At the PET-OMat-S (machine-learned potential) level, nickel oxide in R-3m ((0001)-plane biaxial strain: +1%) shows a strain energy per atom of 1.703 meV atom⁻¹ and a half-trace of the in-plane stress tensor (compression negative) of 2.950 GPa.

According to PET-MAD-S 1.6 (machine-learned potential), SrMgSe2 in R-3m (-2.25% biaxial strain parallel to (0001), zero out-of-plane strain) has a strain energy per atom of 10.76 meV atom⁻¹ and a half-trace of the in-plane stress tensor (compression negative) of -3.162 GPa.

At the MACE-MPA-0 (machine-learned potential) level, Fe3C2 in I4/mmm ((001)-plane biaxial strain: +1%) shows a strain energy per atom of 1.877 meV atom⁻¹ and a half-trace of the in-plane stress tensor (compression negative) of 3.207 GPa.

At the PET-OMat-S (machine-learned potential) level, bcc iron in Im-3m (+2.4% [001] uniaxial strain, lateral dimensions fixed) shows a strain energy per atom of 3.894 meV atom⁻¹ and a σ_uniaxial (tensile > 0) of 4.484 GPa.

At the Stillinger-Weber (force field) level, CdZnSeTe in R3m (-2.4% biaxial strain in the (10-10) plane) shows a strain energy per atom of 10.07 meV atom⁻¹ and a half-trace of the in-plane stress tensor (compression negative) of -2.478 GPa.

At the PET-MAD-S 1.6 (machine-learned potential) level, Y2Se2HI in Pmm2 (+3% biaxial strain in the (010) plane, other dimensions held) shows a strain energy per atom of 11.68 meV atom⁻¹ and a half-trace of the in-plane stress tensor (compression negative) of 2.307 GPa.

At the PET-OMAD-S (machine-learned potential) level, HfZrGe2O8 in P422 (+2.4% biaxial strain parallel to (001), zero out-of-plane strain) shows a strain energy per atom of 18.03 meV atom⁻¹ and a half-trace of the in-plane stress tensor (compression negative) of 11.30 GPa.

At the MACE-MPA-0 (machine-learned potential) level, cubic BaFeO3 in Pm-3m (+1% biaxial strain in the (001) plane) shows a strain energy per atom of 1.529 meV atom⁻¹ and a half-trace of the in-plane stress tensor (compression negative) of 1.844 GPa.